DFT results

compound	case	theory	remark	result
InGaZnO4 (amorphous)	O atom (bonded to 1 In, 2 Ga and 1 Zn; 3.54 Å from the defect) at interstitial H (charge +1; as a hydroxyl; nearest metals Ga at 2.3 Å, Ga at 2.4 Å, Zn at 2.6 Å, Zn at 2.6 Å and Ga at 2.9 Å)	HSE06 on r2SCAN geometries	such values missed their lab check; a learned potential made the glass	NQCC C_Q for ¹⁷O -3.58 MHz
amorphous 10:1:1 indium-gallium-zinc oxide	O atom (bonded to 4 In at 2.17 to 2.36 Å), melt-quench model no. 4, without defects	HSE06 on r2SCAN geometries	such values missed their lab check; a learned potential made the glass	NQCC C_Q for ¹⁷O 2.57 MHz
amorphous 3:1:2 indium-gallium-zinc oxide	O atom (neighbours In at 2.05 Å (which has 5 O), In at 2.08 Å (5 O), In at 2.20 Å (6 O); 2.98 Å from the defect) at an O vacancy (charge +2; the missing O was bonded to 1 In, 1 Ga and 2 Zn; nearest metals Zn at 2.0 Å, Zn at 2.3 Å, In at 2.6 Å, Ga at 2.6 Å and In at 3.3 Å)	DFT-r2SCAN	such values missed their lab check; a learned potential made the glass	NQCC C_Q for ¹⁷O -4.39 MHz; electric-field-gradient (EFG) asymmetry η 0.81
amorphous 1:1:2 indium-gallium-zinc oxide	O atom (bonded to 2 In and 2 Zn at 2.12 to 2.17 Å), melt-quench model no. 2, without defects	r2SCAN with semicore states	such values missed their lab check; a learned potential made the glass	NQCC C_Q for ¹⁷O 3.80 MHz